Simulation summary

According to RPBE//rev-vdW-DF2, bond cleavage in Si2H6* to yield SiH3SiH2* and H* on Rh(211) with an acetylacetonate adlayer of 1.7 ligands nm⁻² (1.78 nm² cell, acac: acetylacetonate) (remark: not checked against measurements; it may split as it lands) has a reaction energy (each species adsorbed separately) of -1.61 eV.